Computed values

When an adatom of Cl on free-standing monolayer 2H-WS2 is calculated with rev-vdW-DF2 (remark: such values missed their lab check), the transition level above valence band (+1/0) is -0.06 eV, the transition level below conduction band (+1/0) is 1.92 eV, the transition level relative to the vacuum level (+1/0) is -5.98 eV, the transition level above valence band (0/-1) is 0.95 eV, the transition level below conduction band (0/-1) is 0.91 eV and the transition level relative to the vacuum level (0/-1) is -4.98 eV. We ran G0W0 from r2SCAN + r2SCAN relaxation energies on the Pt interstitial in m-zirconia (remark: a lower state may be missing; spin-orbit coupling matters here, and is left out; less sure for a partly filled d or f shell; the host's gap may be too narrow; not converged with the cell's size; not checked against measurements) and found that its transition level above valence band (+2/0) is 3.33 eV. When a vacancy of W in free-standing monolayer WSi2N4 is calculated with rev-vdW-DF2 (remark: such values missed their lab check), the transition level above valence band (0/-1) is 0.96 eV, the transition level below conduction band (0/-1) is 1.12 eV, the transition level relative to the vacuum level (0/-1) is -4.39 eV, the transition level above valence band (-1/-2) is 1.87 eV, the transition level below conduction band (-1/-2) is 0.21 eV and the transition level relative to the vacuum level (-1/-2) is -3.48 eV. We ran DD-RSH-CAM on Ru incorporated on the Ga sublattice in wurtzite gallium nitride (remark: less sure for a partly filled d or f shell; a lower state may be missing; a charge may not be stable) and found that its transition level above valence band (+1/0) is 2.77 eV, its transition level below conduction band (+1/0) is 0.87 eV, its transition level above valence band (0/-1) is 3.01 eV and its transition level below conduction band (0/-1) is 0.63 eV. We ran DD-RSH-CAM on interstitial Ag in h-BN (space group P63/mmc) (remark: a lower state may be missing; less sure for a partly filled d or f shell; a charge may not be stable; this method missed its lab check) and found that its transition level above valence band (+1/0) is 5.15 eV, its transition level below conduction band (+1/0) is 1.58 eV, its transition level above valence band (0/-1) is 5.31 eV and its transition level below conduction band (0/-1) is 1.42 eV. Measurements on C (diamond, Fd-3m) find a defect level above the valence band of 3 eV (for Ni, substitutional Ni, 0/- transition (acceptor), photo-EPR). When Ni on C's site in C (space group Fd-3m) (in its lowest form at each charge) is calculated with HSE06 (remark: the spin is unsure), the transition level above valence band (0/-1) is 2.59 eV, the pressure coefficient of the transition level's height above the valence band (0/-1) is 5 meV/GPa and the pressure coefficient of the transition level's depth below the conduction band (0/-1) is 0 meV/GPa. We ran HSE06 on a substitutional Cr dopant in diamond cubic silicon (space group Fd-3m, No. 227) (net spin 2 μB at charge 0 and 3 μB at charge -1) (remark: may be a broken-symmetry spin state) and found that its transition level above valence band (0/-1) is 0.88 eV and its transition level below conduction band (0/-1) is 0.26 eV. When Ca incorporated on the Hf sublattice in monoclinic hafnium oxide (in its lowest form at each charge) is calculated with DD-r2SCAN (remark: a doubtful state; not checked against measurements), the transition level above valence band (0/-2) is 1.59 eV, the pressure coefficient of the transition level's height above the valence band (0/-2) is 13 meV/GPa and the pressure coefficient of the transition level's depth below the conduction band (0/-2) is -5 meV/GPa. When the C interstitial in wurtzite aluminum nitride (space group P6<sub>3</sub>mc, No. 186) (net spin 2 μB at charge 0 and 1 μB at charge -1, in a metastable form at charge 0) is calculated with HISS (remark: the spin is unsure; this method missed its lab check), the transition level above valence band (0/-1) is 4.10 eV and the transition level below conduction band (0/-1) is 2.52 eV. When Mg incorporated on the Si sublattice in sinoite (disilicon dinitride oxide) is calculated with DD-RSH-CAM (remark: the host's gap may be too wide), the transition level above valence band (0/-1) is 2.30 eV, the transition level below conduction band (0/-1) is 5.81 eV, the transition level above valence band (-1/-2) is 2.99 eV and the transition level below conduction band (-1/-2) is 5.12 eV. When SiC (4H, P63mc) is measured, the defect level below the conduction band is 60 meV (for P, donor, hexagonal site) and the defect level below the conduction band is 93 meV (for P, donor). We ran DD-RSH-CAM + a hydrogenic model with r2SCAN's band mass on P incorporated on the Si sublattice in 4H-silicon carbide (on the 2a site with 4 C neighbours at a mean 1.88 Å) (remark: this method missed its lab check) and found that its transition level above valence band (+1/0) is 3.29 eV and its transition level below conduction band (+1/0) is 0.05 eV. When Re on Zn's site in ZnTe (space group F-43m) is calculated with G0W0 from r2SCAN + r2SCAN+rVV10 relaxation energies (remark: spin-orbit coupling matters here, and is left out; less sure for a partly filled d or f shell; a charge may not be stable; not converged with the cell's size; not checked against measurements), the transition level above valence band (+2/+1) is 0.28 eV. We ran HSE06 on K incorporated on the Zn sublattice in indium gallium zinc oxide (space group R3m, No. 160) (remark: a lower state may be missing; the host's gap may be too narrow; not checked against measurements) and found that its transition level above valence band (0/-1) is 0.71 eV and its transition level below conduction band (0/-1) is 2.33 eV. When Re incorporated on the Al sublattice in alpha-alumina is calculated with HSE06 (remark: spin-orbit coupling matters here, and is left out; less sure for a partly filled d or f shell; the host's gap may be too narrow), the transition level above valence band (+3/+2) is 1.17 eV, the transition level below conduction band (+3/+2) is 6.94 eV, the transition level above valence band (+2/+1) is 1.95 eV, the transition level below conduction band (+2/+1) is 6.16 eV, the transition level above valence band (+1/0) is 4.71 eV and the transition level below conduction band (+1/0) is 3.40 eV. We ran DD-r2SCAN on Mg on Si's site next to interstitial H in alpha-quartz SiO2 (space group P3221) (net spin 1 μB at charge 0 and 0 μB at charge -1) and found that its transition level above valence band (0/-1) is 3.68 eV and its transition level below conduction band (0/-1) is 6.90 eV. When interstitial P in zinc-blende InP (space group F-43m) (in its lowest form at each charge) is calculated with HSE06, the transition level above valence band (0/-1) is 1.28 eV, the pressure coefficient of the transition level's height above the valence band (0/-1) is 0 meV/GPa and the pressure coefficient of the transition level's depth below the conduction band (0/-1) is 89 meV/GPa. We ran r2SCAN+rVV10 + spin-orbit coupling on a pair of adjacent Te vacancies in the same atomic plane of a freestanding 2H-MoTe<sub>2</sub> monolayer (remark: such values missed their lab check) and found that its transition level above valence band (-1/-2) is 1.25 eV, its transition level below conduction band (-1/-2) is -0.21 eV and its transition level relative to the vacuum level (-1/-2) is -3.69 eV. When a vacancy of Mo in free-standing monolayer MoS2 (2H) under 2% biaxial compression is calculated with rev-vdW-DF2 (remark: such values missed their lab check), the transition level above valence band (+1/0) is -0.05 eV, the transition level below conduction band (+1/0) is 1.86 eV, the transition level relative to the vacuum level (+1/0) is -6.11 eV, the transition level above valence band (0/-1) is 1.14 eV, the transition level below conduction band (0/-1) is 0.67 eV and the transition level relative to the vacuum level (0/-1) is -4.93 eV. When the Al interstitial in β-silicon nitride is calculated with DD-RSH-CAM (remark: a lower state may be missing; the guest may have taken a host atom's site; this method missed its lab check), the transition level above valence band (+1/0) is 3.81 eV, the transition level below conduction band (+1/0) is 3.08 eV, the transition level above valence band (0/-1) is 4.86 eV, the transition level below conduction band (0/-1) is 2.02 eV, the transition level above valence band (-1/-3) is 5.72 eV and the transition level below conduction band (-1/-3) is 1.16 eV. We ran rev-vdW-DF2 on a vacancy of Ga in free-standing monolayer GaSe (remark: such values missed their lab check) and found that its transition level above valence band (+1/0) is 0.12 eV, its transition level below conduction band (+1/0) is 1.74 eV, its transition level relative to the vacuum level (+1/0) is -5.89 eV, its transition level above valence band (0/-1) is 0.65 eV, its transition level below conduction band (0/-1) is 1.21 eV and its transition level relative to the vacuum level (0/-1) is -5.36 eV. When interstitial Al in a-SiN:H with 20 at.% H (mean over cells' lowest sites) is calculated with PBEsol on r2SCAN geometries (remark: not checked against measurements; the glass is a bond-switching model; an electronic state is unsure; charge or spin leaves the guest in some cells; the guest binds to a flaw of the glass in some cells), the transition level above valence band (+1/0) is 2.84 eV. We ran HISS on a Hf vacancy defect in zircon-type hafnium silicate (net spin 1 μB at charge -1 and 0 μB at charge -2) (remark: one charge is never the lowest (negative U); this method missed its lab check) and found that its transition level above valence band (-1/-2) is 2.22 eV and its transition level below conduction band (-1/-2) is 5.99 eV. When Al incorporated on the Ga sublattice paired with interstitial O in β-gallium oxide (in its lowest form at each charge) is calculated with HSE06 (remark: not checked against measurements), the transition level above valence band (+1/0) is 1.47 eV, the pressure coefficient of the transition level's height above the valence band (+1/0) is -7 meV/GPa and the pressure coefficient of the transition level's depth below the conduction band (+1/0) is 53 meV/GPa. We ran r2SCAN+rVV10 + spin-orbit coupling on Sb adsorbed on free-standing monolayer 1T-SnS<sub>2</sub> (remark: a carrier spreads over the cell; such values missed their lab check) and found that its transition level above valence band (0/-1) is 2.16 eV, its transition level below conduction band (0/-1) is -0.20 eV and its transition level relative to the vacuum level (0/-1) is -4.95 eV. We ran r2SCAN+rVV10 on r2SCAN geometries on an extra Pb atom in hydrogenated amorphous silicon carbonitride (SiCN:H) with 39% H (mean over cells' lowest sites) (remark: not checked against measurements; the glass is a bond-switching model) and found that its transition level above valence band (+2/0) is 0.96 eV. We ran HSE06 + a hydrogenic model with r2SCAN's band mass on N on S's site in 1T-HfS2 (space group P-3m1) (remark: not converged with the cell's size; not checked against measurements) and found that its transition level above valence band (0/-1) is 0.03 eV and its transition level below conduction band (0/-1) is 1.80 eV. When Cu_W point defect in suspended monolayer 2H-WSe<sub>2</sub> is calculated with r2SCAN+rVV10 + spin-orbit coupling (remark: such values missed their lab check), the transition level above valence band (+1/0) is -0.13 eV, the transition level below conduction band (+1/0) is 1.54 eV, the transition level relative to the vacuum level (+1/0) is -5.22 eV, the transition level above valence band (0/-1) is 0.74 eV, the transition level below conduction band (0/-1) is 0.67 eV and the transition level relative to the vacuum level (0/-1) is -4.35 eV. We ran r2SCAN with HSE06 band edges on W on Al's site in CuAu-ordered GaAlAs2 (space group P-4m2) (an ordered alloy) (remark: spin-orbit coupling matters here, and is left out; less sure for a partly filled d or f shell) and found that its transition level above valence band (+1/0) is 1.10 eV, its transition level below conduction band (+1/0) is 0.75 eV, its transition level above valence band (0/-1) is 1.63 eV and its transition level below conduction band (0/-1) is 0.22 eV. When a single Ru impurity in hydrogenated a-SiC with 42% H (mean over cells' lowest sites) is calculated with DD-PBE0 on r2SCAN geometries (remark: not checked against measurements; the glass is a bond-switching model), the transition level above valence band (+2/+1) is 0.66 eV, the transition level above valence band (+1/0) is 0.74 eV and the transition level above valence band (0/-1) is 2.96 eV.